First-principles data

crystal	symmetry	system	theory	calculated smallest direct gap [eV]	lab value
Ga4AlP3As2	R3m	-	r2SCAN+SOC	1.559	-
InAl3As2Sb2	R3m	-	hybrid DFT (HSE06)	1.078	-
calcium magnesium selenide Ca2MgSe3	Immm	-	DFT (LDA)	2.192	-
alpha-Sn (311) surface	-	H-terminated 5.9 Å slab	DFT (r2SCAN)	1.621	bulk Sn (α (gray tin), Fd-3m): band gap 0.0 eV (zero-gap)
calcium lead bromide CaPb2Br6	C2/m	2D sheet, 1-layer	GW (G₀W₀@r2SCAN)	5.629	-
In2GaAsSb2 (100) surface	I-4m2	d_slab = 8.8 Å	HISS+SOC	1.302	-
SrScCuSeTe2	Cmcm	(110) surface, 7.9 Å film	DFT (PBEsol)	1.198	-
Pb4S3Se	Pmmn	(100) surface, 4.2 Å film	hybrid DFT (HSE06)	2.340	-
RbHgF2Br	P21/m	-	HSE12s	4.056	-
cesium platinum hydride Cs2PtH4	P42/mnm	-	hybrid DFT (HSE06)	4.391	-
Ba2Zn2PAsO	Cm	(010) surface, 10.1 Å film	hybrid DFT (HSE06)	1.664	-
tin sulfide SnS2	I-42d	(110)-oriented surface, d_slab = 10.1 Å	DFT (PBEsol)	1.525	bulk SnS2 (CdI2 type, P-3m1): smallest direct gap 2.88 eV (single crystal, forbidden direct transitions, optical absorption)